Calculated properties

| crystal | system | functional | remark | result |
|---|---|---|---|---|
| the aqueous cleavage of the Ga-O bond of Ga(OH)2(H2O)-OSn(OH)3 (a cluster model of an oxide of In, Ga, Zn or Sn, such as IGZO or ITO) by H3PO4 | 3 further explicit waters, etchant at 1 mol/L, a path on which the metal first binds the new group | r2SCAN-D4/SMD//B3LYP-D4 | this method missed its lab check; includes the metal's uptake of water; the metal may hold too few waters; forms with a further bridge, which can be much lower, were left out | Gibbs free energy of association of the separated reactants into the reactant complex at 25 °C -86.3 kJ mol⁻¹; relative Gibbs energy of TS1 (Ga-O bond forming and H transfer, 25 °C, separated reactants taken as zero) -79.3 kJ mol⁻¹; G(intermediate) − G(separated reactants) at 25 °C (bond intact, new non-aqua ligand on the metal) -104.9 kJ mol⁻¹; ΔGPC relative to isolated reactants (T = 25 °C) -84.1 kJ mol⁻¹ |
| aqueous cleavage of the Si-O bond of Si(CH3)3-OSi(OH)3 (a cluster model of a silylated oxide or low-k film) by HF with acetic acid | explicit solvation by 3 extra waters, 1 molar etchant in preassociated form, associative channel | r2SCAN-D4/SMD//B3LYP-D4 | this method missed its lab check | Gibbs free energy of association of the separated reactants into the reactant complex at 25 °C 5.8 kJ mol⁻¹; Gibbs free energy of the first transition state (Si-F bond formation and 2 H transfers) relative to the separated reactants at 25 °C 83.2 kJ mol⁻¹; free energy ΔG of the reaction intermediate referenced to infinitely separated reactants (adduct, 25 °C) 83.7 kJ mol⁻¹; Gibbs free energy of TS2 (Si–O bond cleavage with 3 H transfers) relative to the separated reactants at 25 °C 84.2 kJ mol⁻¹; ΔGPC relative to isolated reactants (T = 25 °C) 7.8 kJ mol⁻¹ |
| H₃PO₄-induced Ge-Ge bond breaking in Ge(GeH₃)(OH)₂-GeH₃ (a germanium cluster model) in water | associative pathway, 3 additional explicit waters, etchant concentration 1 mol/L | ωB97M-V/SMD//B3LYP-D4 | this method missed its lab check | Gibbs free energy of association of the separated reactants into the reactant complex at 25 °C 8.7 kJ mol⁻¹; relative Gibbs energy of TS1 (Ge-O bond forming and H transfer, 25 °C, separated reactants taken as zero) 124.5 kJ mol⁻¹; ΔG of the first intermediate (adduct) vs. separated reactants at 25 °C 105.1 kJ mol⁻¹; ΔG(TS2, Ge–Ge cleavage) vs. separated reactants at 25 °C 143.1 kJ mol⁻¹; Gibbs energy of the 2nd intermediate with respect to the infinitely separated reactants at 25 °C (bond ruptured, new group attached to the centre) 124.0 kJ mol⁻¹; ΔGPC relative to isolated reactants (T = 25 °C) -3.9 kJ mol⁻¹ |
| cleavage of the Mo–O bond by H₂O₂ (O–O bond retained) in water for the MoO₂(OH)-OMoO₂OH cluster model of MoO₃ | microsolvated by 3 extra waters, 1 mol/L etchant, metal binds the entering ligand first | PBE0-D3(BJ)/SMD//B3LYP-D4 | this method missed its lab check; includes the metal's uptake of water; the metal may hold too few waters; forms with a further bridge, which can be much lower, were left out | Gibbs free energy of association of the separated reactants into the reactant complex at 25 °C -9.8 kJ mol⁻¹; ΔG for forming the first intermediate, with the bond unbroken and a new non-water ligand on the metal, from the separate reactants at 25 °C 15.7 kJ mol⁻¹; relative Gibbs energy ΔG of INT2 (bond uncleaved, incoming non-water group bound to the metal, 25 °C, separated reactants as zero) 17.2 kJ mol⁻¹; ΔG(separated reactants → Mo-O cleavage TS3) at 25 °C 36.1 kJ mol⁻¹; ΔGPC relative to isolated reactants (T = 25 °C) 7.4 kJ mol⁻¹ |
| Si–Si bond cleavage in the silicon cluster model SiH(SiH₃)₂-SiH₃ by HF and H₃O⁺ in aqueous solution | explicit solvation by 3 extra waters, 1 molar etchant in preassociated form, associative channel | r2SCAN-D4/SMD//B3LYP-D4 | this method missed its lab check | Gibbs free energy of association of the separated reactants into the reactant complex at 25 °C 32.2 kJ mol⁻¹; Gibbs free energy of the first transition state (Si-F bond formation and 4 H transfers) relative to the separated reactants at 25 °C 137.4 kJ mol⁻¹; free energy ΔG of the reaction intermediate referenced to infinitely separated reactants (adduct, 25 °C) 142.9 kJ mol⁻¹; ΔG(separated reactants → TS2) at 25 °C (H transfer with Si–Si bond breaking) 152.4 kJ mol⁻¹; ΔGPC relative to isolated reactants (T = 25 °C) -12.2 kJ mol⁻¹ |
| the aqueous cleavage of the Si-O bond of Si(OH)3-OAl(OH)3⁻ (a cluster model of a silicate of Al) by H3PO4 | 3 further explicit waters, etchant at 1 mol/L, associative path | LC-ωPBE-D3(BJ)/SMD//B3LYP-D4 | this method missed its lab check; includes the metal's uptake of water; the metal may hold too few waters; forms with a further bridge, which can be much lower, were left out | Gibbs free energy of association of the separated reactants into the reactant complex at 25 °C -18.5 kJ mol⁻¹; ΔG of TS1 for Si-O bond formation at 25 °C with respect to the separate reactants 52.6 kJ mol⁻¹; ΔG of the first intermediate (adduct) vs. separated reactants at 25 °C 37.4 kJ mol⁻¹; G_rel of the 2nd TS (H transfer, 25 °C, reference: reactants at infinite separation) 43.3 kJ mol⁻¹; ΔG of the second intermediate vs. separated reactants (adduct, 25 °C) 38.9 kJ mol⁻¹; ΔG(separated reactants → Si-O cleavage TS3) at 25 °C 55.8 kJ mol⁻¹ |
| aqueous cleavage of the Ge-H bond of GeH(GeH3)2-H (a cluster model of germanium) by water (helped by H3PO4) | direct reaction in 1 M etchant without forming an adduct, 3 extra explicit solvent waters | ωB97M-V/SMD//B3LYP-D4 | this method missed its lab check; a structure keeps a stray imaginary mode | Gibbs free energy of association of the separated reactants into the reactant complex at 25 °C 23.3 kJ mol⁻¹ |
| Si-N bond scission by aqueous H₃PO₄ in SiH(OH)₂-NHSiH₃ (a model cluster for Si3N4) | associative pathway, 3 additional explicit waters, etchant concentration 1 mol/L | r2SCAN-D4/SMD//B3LYP-D4 | this method missed its lab check | Gibbs free energy of association of the separated reactants into the reactant complex at 25 °C 19.9 kJ mol⁻¹; relative Gibbs energy of TS1 (Si-O bond forming and H transfer, 25 °C, separated reactants taken as zero) 30.4 kJ mol⁻¹; free energy ΔG of the reaction intermediate referenced to infinitely separated reactants (adduct, 25 °C) -3.2 kJ mol⁻¹; relative free energy of TS2 at 25 °C (Si-N cleavage, separated reactants taken as zero) 5.0 kJ mol⁻¹; ΔGPC relative to isolated reactants (T = 25 °C) -46.9 kJ mol⁻¹ |
| H₂SO₄-mediated Ge–O bond scission in the GeO₂ model cluster Ge(OH)₃-OGe(OH)₃ in water | explicit solvation by 3 extra waters, 1 molar etchant in preassociated form, associative channel | ωB97M-V/SMD//B3LYP-D4 | this method missed its lab check | Gibbs free energy of association of the separated reactants into the reactant complex at 25 °C 8.4 kJ mol⁻¹; relative Gibbs energy of TS1 (Ge-O bond forming and H transfer, 25 °C, separated reactants taken as zero) 29.1 kJ mol⁻¹; ΔG of the first intermediate (adduct) vs. separated reactants at 25 °C 8.4 kJ mol⁻¹; ΔG of the second intermediate vs. separated reactants (adduct, 25 °C) 28.6 kJ mol⁻¹; Gibbs free energy of the third intermediate (adduct) relative to the separated reactants at 25 °C 34.0 kJ mol⁻¹; ΔGPC relative to isolated reactants (T = 25 °C) 21.3 kJ mol⁻¹ |
| aqueous cleavage of the Si-F bond of Si(OH)3-F by HO2⁻ (keeping its O-O bond) | associative pathway, 3 additional explicit waters, etchant concentration 1 mol/L | PBE0-D3(BJ)/SMD//B3LYP-D4 | this method missed its lab check | Gibbs free energy of association of the separated reactants into the reactant complex at 25 °C -25.9 kJ mol⁻¹; ΔG of TS1 for Si-O bond formation at 25 °C with respect to the separate reactants 11.1 kJ mol⁻¹; free energy ΔG of the reaction intermediate referenced to infinitely separated reactants (adduct, 25 °C) -16.1 kJ mol⁻¹; relative free energy of TS2 at 25 °C (Si-F cleavage, separated reactants taken as zero) 13.4 kJ mol⁻¹; ΔGPC relative to isolated reactants (T = 25 °C) -19.8 kJ mol⁻¹ |
| wet-chemical Si-Si bond oxidation by aqueous peracetic acid in a Si(OH)₂F-SiH₃ cluster representing silicon | stepwise oxidation mechanism, 3 additional explicit waters, etchant concentration 1 mol/L | ωB97M-V/C-PCM//B3LYP-D4 | this method missed its lab check | Gibbs free energy of association of the separated reactants into the reactant complex at 25 °C 18.2 kJ mol⁻¹; Gibbs free energy of the first transition state (Si-O bond formation and 2 H transfers) relative to the separated reactants at 25 °C 61.9 kJ mol⁻¹; free energy ΔG of the reaction intermediate referenced to infinitely separated reactants (adduct, 25 °C) 55.2 kJ mol⁻¹; ΔG‡ of TS2 for Si–O formation with Si–Si cleavage, O–O cleavage and H transfer at 25 °C, measured from the separated reactants 70.1 kJ mol⁻¹; ΔGPC relative to isolated reactants (T = 25 °C) -534.5 kJ mol⁻¹ |
| the aqueous cleavage of the Si-N bond of Si(NH2)(OH)2-NHSiH3 (a cluster model of silicon nitride) by F⁻ | 3 further explicit waters, etchant at 1 mol/L, associative path | DLPNO-CCSD(T)/CBS//B3LYP-D4 plus ωB97M-V/SMD solvation | this method missed its lab check | Gibbs free energy of association of the separated reactants into the reactant complex at 25 °C 25.9 kJ mol⁻¹; ΔG of TS1 for Si-F bond formation at 25 °C with respect to the separate reactants 47.6 kJ mol⁻¹; ΔG of the first intermediate (adduct) vs. separated reactants at 25 °C 35.1 kJ mol⁻¹; G_rel of the 2nd TS (H transfer, 25 °C, reference: reactants at infinite separation) 72.7 kJ mol⁻¹; ΔG of the second intermediate vs. separated reactants (adduct, 25 °C) 61.9 kJ mol⁻¹; ΔG(separated reactants → H-transfer TS3) at 25 °C 69.9 kJ mol⁻¹ |
| the aqueous cleavage of the Si-O bond of Si(OH)3-OPO(OH)2 (a cluster model of phosphosilicate glass) by OH⁻ | 3 further explicit waters, etchant at 1 mol/L, associative path | ωB97M-V/C-PCM//B3LYP-D4 | this method missed its lab check | Gibbs free energy of association of the separated reactants into the reactant complex at 25 °C -97.8 kJ mol⁻¹; relative Gibbs energy of TS1 (Si-O bond forming and H transfer, 25 °C, separated reactants taken as zero) -52.7 kJ mol⁻¹; free energy ΔG of the reaction intermediate referenced to infinitely separated reactants (adduct, 25 °C) -60.9 kJ mol⁻¹; relative free energy of TS2 at 25 °C (Si-O cleavage, separated reactants taken as zero) -58.8 kJ mol⁻¹; ΔGPC relative to isolated reactants (T = 25 °C) -87.2 kJ mol⁻¹ |
| aqueous-phase water attack that breaks the Si-O bond of the Si oxynitride model cluster Si(OSiH₃)₂(NH₂)-OSiH₃ | 3 additional explicit water molecules, pure water, associative mechanism | LC-ωPBE-D3(BJ)/SMD//B3LYP-D4 | this method missed its lab check | Gibbs free energy of association of the separated reactants into the reactant complex at 25 °C 23.3 kJ mol⁻¹; Gibbs free energy of the first transition state (Si-O bond formation and 3 H transfers) relative to the separated reactants at 25 °C 79.4 kJ mol⁻¹; free energy ΔG of the reaction intermediate referenced to infinitely separated reactants (adduct, 25 °C) -8.3 kJ mol⁻¹; Gibbs free energy of TS2 (Si–O bond cleavage with H transfer) relative to the separated reactants at 25 °C 70.4 kJ mol⁻¹; ΔGPC relative to isolated reactants (T = 25 °C) 3.8 kJ mol⁻¹ |
| Si(OH)₃-OSiH₃ + HF₂⁻ + NH₄⁺ reaction (aqueous, Si-O cleavage, SiO₂ cluster model) | explicit solvation by 3 extra waters, 1 molar etchant in preassociated form, associative channel | LC-ωPBE-D3(BJ)/SMD//B3LYP-D4 | this method missed its lab check | Gibbs free energy of association of the separated reactants into the reactant complex at 25 °C 13.9 kJ mol⁻¹; ΔG of TS1 for Si-F bond formation at 25 °C with respect to the separate reactants 53.8 kJ mol⁻¹; ΔG of the first intermediate (adduct) vs. separated reactants at 25 °C 36.2 kJ mol⁻¹; ΔG of the second intermediate vs. separated reactants (adduct, 25 °C) 38.9 kJ mol⁻¹; ΔG(separated reactants → Si-O cleavage TS3) at 25 °C 47.8 kJ mol⁻¹; ΔGPC relative to isolated reactants (T = 25 °C) 15.9 kJ mol⁻¹ |
| the aqueous oxidation of the Si-Si bond of Si(SiH3)2(OH)-SiH3 (a cluster model of silicon) by Br2 | 3 further explicit waters, etchant at 1 mol/L, one-step oxidation | ωB97M-V/SMD//B3LYP-D4 | this method missed its lab check; a structure keeps a stray imaginary mode | Gibbs free energy of association of the separated reactants into the reactant complex at 25 °C 23.0 kJ mol⁻¹ |
| acid attack by aqueous H₃O⁺ on the silicon nitride model cluster Si(OH)₃-N(SiH₃)₂ with hydrolysis of its Si–N bond | associative pathway, 3 additional explicit waters, etchant concentration 1 mol/L | r2SCAN-D4/SMD//B3LYP-D4 | this method missed its lab check | Gibbs free energy of association of the separated reactants into the reactant complex at 25 °C 24.0 kJ mol⁻¹; ΔG of TS1 for Si-O bond formation at 25 °C with respect to the separate reactants 71.9 kJ mol⁻¹; free energy ΔG of the reaction intermediate referenced to infinitely separated reactants (adduct, 25 °C) 54.6 kJ mol⁻¹; Gibbs free energy of TS2 (Si–N bond cleavage with H transfer) relative to the separated reactants at 25 °C 56.2 kJ mol⁻¹; ΔGPC relative to isolated reactants (T = 25 °C) 0.6 kJ mol⁻¹ |
| rupture of the Si–N linkage upon HF₂⁻ attack on Si(OH)F₂–NHSiH₃ (a molecular model of silicon nitride) in aqueous media | associative pathway, 3 additional explicit waters, etchant concentration 1 mol/L | ωB97M-V/C-PCM//B3LYP-D4 | this method missed its lab check | Gibbs free energy of association of the separated reactants into the reactant complex at 25 °C 12.3 kJ mol⁻¹; ΔG of TS1 for Si-F bond formation at 25 °C with respect to the separate reactants 21.3 kJ mol⁻¹; ΔG of the first intermediate (adduct) vs. separated reactants at 25 °C -2.4 kJ mol⁻¹; G_rel of the 2nd TS (H transfer, 25 °C, reference: reactants at infinite separation) 9.4 kJ mol⁻¹; ΔG of the second intermediate vs. separated reactants (adduct, 25 °C) -6.0 kJ mol⁻¹; ΔGPC relative to isolated reactants (T = 25 °C) -49.8 kJ mol⁻¹ |
| Si-H bond cleavage in SiH₂(SiH₃)-H (Si cluster model) by aqueous F⁻ | associative pathway, 3 additional explicit waters, etchant concentration 1 mol/L | PBE0-D3(BJ)/SMD//B3LYP-D4 | this method missed its lab check | Gibbs free energy of association of the separated reactants into the reactant complex at 25 °C 32.1 kJ mol⁻¹; ΔG of TS1 for Si-F bond formation at 25 °C with respect to the separate reactants 65.0 kJ mol⁻¹; free energy ΔG of the reaction intermediate referenced to infinitely separated reactants (adduct, 25 °C) 59.1 kJ mol⁻¹; G(TS2) − G(separated reactants) for the Si–H bond-breaking and H-transfer step at 25 °C 106.6 kJ mol⁻¹; ΔGPC relative to isolated reactants (T = 25 °C) -1.9 kJ mol⁻¹ |
| the aqueous cleavage of the Si-O bond of Si(CH3)-O at a corner of the cage Si4O6, whose other corners bear H (a cluster model of a low-k organosilicate) by HF with H3O⁺ | 3 further explicit waters, etchant at 1 mol/L, its parts already together, associative path | ωB97M-V/SMD//B3LYP-D4 | this method missed its lab check | Gibbs free energy of association of the separated reactants into the reactant complex at 25 °C 35.1 kJ mol⁻¹; free energy ΔG of the reaction intermediate referenced to infinitely separated reactants (adduct, 25 °C) 68.4 kJ mol⁻¹; Gibbs free energy of TS2 (Si–O bond cleavage with 2 H transfers) relative to the separated reactants at 25 °C 75.0 kJ mol⁻¹; ΔGPC relative to isolated reactants (T = 25 °C) -49.6 kJ mol⁻¹ |
| Si–N bond cleavage in the silicon nitride cluster model Si(NH₂)₂(OH)-NHSiH₃ by HF with acetic acid in aqueous solution | explicit solvation by 3 extra waters, 1 molar etchant in preassociated form, associative channel | PBE0-D3(BJ)/SMD//B3LYP-D4 | this method missed its lab check | Gibbs free energy of association of the separated reactants into the reactant complex at 25 °C -26.2 kJ mol⁻¹; ΔG of TS1 for Si-F bond formation at 25 °C with respect to the separate reactants 2.0 kJ mol⁻¹; ΔG of the first intermediate (adduct) vs. separated reactants at 25 °C -49.0 kJ mol⁻¹; ΔG of the second intermediate vs. separated reactants (adduct, 25 °C) -69.1 kJ mol⁻¹; free energy of the Si–O bond-forming transition state TS3 relative to the isolated reactants at 25 °C -32.7 kJ mol⁻¹; Gibbs free energy of the third intermediate (adduct) relative to the separated reactants at 25 °C -53.8 kJ mol⁻¹ |
| splitting of the germanium model compound GeH₂(OH)-GeH₃ at the Ge-Ge bond by the OH⁻ anion in water | associative pathway, 3 additional explicit waters, etchant concentration 1 mol/L | LC-ωPBE-D3(BJ)/SMD//B3LYP-D4 | this method missed its lab check | Gibbs free energy of association of the separated reactants into the reactant complex at 25 °C 18.2 kJ mol⁻¹; relative Gibbs energy of TS1 (Ge-O bond forming and H transfer, 25 °C, separated reactants taken as zero) 44.0 kJ mol⁻¹; ΔG of the first intermediate (adduct) vs. separated reactants at 25 °C 40.0 kJ mol⁻¹; ΔG(TS2, Ge–Ge cleavage) vs. separated reactants at 25 °C 87.9 kJ mol⁻¹; Gibbs energy of the 2nd intermediate with respect to the infinitely separated reactants at 25 °C (bond ruptured, new group attached to the centre) 72.9 kJ mol⁻¹; ΔG(separated reactants → H-transfer TS3) at 25 °C 87.6 kJ mol⁻¹ |
| Si-N bond scission by aqueous H₂SO₄ in Si(NH₂)₃-NHSiH₃ (a model cluster for Si3N4) | explicit solvation by 3 extra waters, 1 molar etchant in preassociated form, associative channel | ωB97M-V/SMD//B3LYP-D4 | this method missed its lab check | Gibbs free energy of association of the separated reactants into the reactant complex at 25 °C -37.0 kJ mol⁻¹; ΔG of TS1 for Si-O bond formation at 25 °C with respect to the separate reactants -33.8 kJ mol⁻¹; ΔG of the first intermediate (adduct) vs. separated reactants at 25 °C -49.4 kJ mol⁻¹; ΔG of the second intermediate vs. separated reactants (adduct, 25 °C) -97.4 kJ mol⁻¹; ΔG(separated reactants → H-transfer TS3) at 25 °C -96.7 kJ mol⁻¹; Gibbs free energy of the third intermediate (adduct) relative to the separated reactants at 25 °C -102.2 kJ mol⁻¹ |
| Si–O bond cleavage in Si(OSiH₃)₃-OH (a cluster model of SiO₂) by F⁻ in aqueous solution | associative pathway, 3 additional explicit waters, etchant concentration 1 mol/L | LC-ωPBE-D3(BJ)/SMD//B3LYP-D4 | this method missed its lab check | Gibbs free energy of association of the separated reactants into the reactant complex at 25 °C 25.5 kJ mol⁻¹; ΔG of TS1 for Si-F bond formation at 25 °C with respect to the separate reactants 56.4 kJ mol⁻¹; free energy ΔG of the reaction intermediate referenced to infinitely separated reactants (adduct, 25 °C) 37.6 kJ mol⁻¹; Gibbs free energy of TS2 (Si–O bond cleavage with H transfer) relative to the separated reactants at 25 °C 97.7 kJ mol⁻¹; ΔGPC relative to isolated reactants (T = 25 °C) 33.0 kJ mol⁻¹ |
| aqueous Si(OH)₃-OSi(OH)₃ + OH⁻ reaction (Si–O cleavage, SiO₂ cluster model) | no further explicit waters, etchant at 1 mol/L, associative path | r2SCAN-D4/SMD//B3LYP-D4 | this method missed its lab check; with so few waters the separated reactants lie too high, so the etchant seems too reactive | Gibbs free energy of association of the separated reactants into the reactant complex at 25 °C -75.9 kJ mol⁻¹; relative Gibbs energy of TS1 (Si-O bond forming and H transfer, 25 °C, separated reactants taken as zero) -38.3 kJ mol⁻¹; free energy ΔG of the reaction intermediate referenced to infinitely separated reactants (adduct, 25 °C) -56.7 kJ mol⁻¹; relative free energy of TS2 at 25 °C (Si-O cleavage, separated reactants taken as zero) -35.5 kJ mol⁻¹; ΔGPC relative to isolated reactants (T = 25 °C) -65.7 kJ mol⁻¹ |
| Ge–Ge oxidation in GeH(GeH₃)F–GeH₃ (Ge cluster model) by CH3CO3H(aq) | stepwise oxidation mechanism, 3 additional explicit waters, etchant concentration 1 mol/L | ωB97M-V/C-PCM//B3LYP-D4 | this method missed its lab check | Gibbs free energy of association of the separated reactants into the reactant complex at 25 °C 41.8 kJ mol⁻¹; free energy ΔG of the reaction intermediate referenced to infinitely separated reactants (adduct, 25 °C) 69.0 kJ mol⁻¹; TS2 free energy at 25 °C referenced to infinitely separated reactants (Ge-O bond making, Ge-Ge and O-O bond breaking) 139.0 kJ mol⁻¹; ΔGPC relative to isolated reactants (T = 25 °C) -335.1 kJ mol⁻¹ |
| the aqueous cleavage of the Si-N bond of SiF3-NHSiH3 (a cluster model of silicon nitride) by acetic acid | 3 further explicit waters, etchant at 1 mol/L, associative path | PBE0-D3(BJ)/SMD//B3LYP-D4 | this method missed its lab check | Gibbs free energy of association of the separated reactants into the reactant complex at 25 °C 22.5 kJ mol⁻¹; ΔG of the first intermediate (adduct) vs. separated reactants at 25 °C 12.4 kJ mol⁻¹; ΔG of the second intermediate vs. separated reactants (adduct, 25 °C) 15.5 kJ mol⁻¹; Gibbs free energy of the third intermediate (adduct) relative to the separated reactants at 25 °C -10.5 kJ mol⁻¹; free energy of the fourth transition state (forming the Si–O bond) with respect to the isolated reactants at 25 °C 18.1 kJ mol⁻¹; Gibbs free energy change from the separated reactants to the fourth intermediate (an adduct) at 25 °C 0.9 kJ mol⁻¹ |
| Si–N bond cleavage in the silicon nitride cluster model Si(NH₂)₃-NHSiH₃ by two HF molecules in aqueous solution | explicit solvation by 3 extra waters, 1 molar etchant in preassociated form, associative channel | PBE0-D3(BJ)/SMD//B3LYP-D4 | this method missed its lab check | Gibbs free energy of association of the separated reactants into the reactant complex at 25 °C -16.4 kJ mol⁻¹; ΔG of TS1 for Si-F bond formation at 25 °C with respect to the separate reactants 9.8 kJ mol⁻¹; ΔG of the first intermediate (adduct) vs. separated reactants at 25 °C -51.3 kJ mol⁻¹; ΔG(TS2, 2 H transfers) vs. separated reactants at 25 °C -46.8 kJ mol⁻¹; ΔG of the second intermediate vs. separated reactants (adduct, 25 °C) -77.6 kJ mol⁻¹; free energy of the Si–F bond-forming transition state TS3 relative to the isolated reactants at 25 °C -46.5 kJ mol⁻¹ |
| splitting of the B–O bond of B(OH)₂-OSi(OH)₃ (a molecular model of borosilicate glass) on reaction with H₃PO₄ in water | associative pathway, 2 additional explicit waters, etchant concentration 1 mol/L | PBE0-D3(BJ)/SMD//B3LYP-D4 | this method missed its lab check | Gibbs free energy of association of the separated reactants into the reactant complex at 25 °C 6.1 kJ mol⁻¹; ΔG of TS1 for B-O bond formation at 25 °C with respect to the separate reactants 30.4 kJ mol⁻¹; ΔG of the first intermediate (adduct) vs. separated reactants at 25 °C 21.2 kJ mol⁻¹; ΔG of the second intermediate vs. separated reactants (adduct, 25 °C) 41.1 kJ mol⁻¹; ΔG(separated reactants → B-O cleavage TS3) at 25 °C 52.3 kJ mol⁻¹; ΔGPC relative to isolated reactants (T = 25 °C) 24.7 kJ mol⁻¹ |
| the aqueous cleavage of the Ge-Si bond of GeH-Si at a corner of a ten-atom cage cut from silicon and capped with H, as on a (111) face, with Si elsewhere (a cluster model of SiGe) by F⁻ | 3 further explicit waters, etchant at 1 mol/L, direct path with no adduct | r2SCAN-D4/SMD//B3LYP-D4 | this method missed its lab check | Gibbs free energy of association of the separated reactants into the reactant complex at 25 °C 31.4 kJ mol⁻¹; Gibbs energy of the first transition state relative to the separated reactants (Ge-F forms, Ge-O forms and Ge-Si breaks, 25 °C) 171.1 kJ/mol; Gibbs energy with respect to the infinitely separated reactants of the intermediate with the bond cleaved and a new group attached to the centre at 25 °C 158.2 kJ mol⁻¹; G_rel of the 2nd TS (H transfer, 25 °C, reference: reactants at infinite separation) 160.6 kJ mol⁻¹; ΔGPC relative to isolated reactants (T = 25 °C) 75.7 kJ mol⁻¹ |
| Si–C bond scission by water in the low-k SiOCH cluster model SiF₃–CH₃ under aqueous conditions | 2 additional explicit water molecules, pure water, associative mechanism | ωB97M-V/SMD//B3LYP-D4 | this method missed its lab check | Gibbs free energy of association of the separated reactants into the reactant complex at 25 °C 25.6 kJ mol⁻¹; ΔG of TS1 for Si-O bond formation at 25 °C with respect to the separate reactants 30.6 kJ mol⁻¹; ΔG of the first intermediate (adduct) vs. separated reactants at 25 °C 25.8 kJ mol⁻¹; G_rel of the 2nd TS (H transfer, 25 °C, reference: reactants at infinite separation) 49.8 kJ mol⁻¹; ΔG of the second intermediate vs. separated reactants (adduct, 25 °C) 46.2 kJ mol⁻¹; Gibbs energy of the third transition state relative to the separated reactants (Si-C breaks and 2 H transfers, 25 °C) 157.6 kJ/mol |
| acid hydrolysis of the Si–C bond in Si(OH)₃-CH₂SiH₃ (a cluster model of SiC or SiCO) by H₃O⁺ in aqueous solution | direct reaction in 1 M etchant without forming an adduct, 4 extra explicit solvent waters | r2SCAN-D4/SMD//B3LYP-D4 | this method missed its lab check; probably too high, as the hydronium must stay beside the bond | Gibbs free energy of association of the separated reactants into the reactant complex at 25 °C 16.7 kJ mol⁻¹; ΔG(TS1) vs. separated reactants (H transfer, 25 °C) 142.6 kJ mol⁻¹; ΔG of the pre-cleavage intermediate measured from the separated reactants at 25 °C 120.1 kJ mol⁻¹; Gibbs energy of the second transition state relative to the separated reactants (Si-O forms, Si-C breaks and H transfer, 25 °C) 137.5 kJ/mol; ΔGPC relative to isolated reactants (T = 25 °C) -57.3 kJ mol⁻¹ |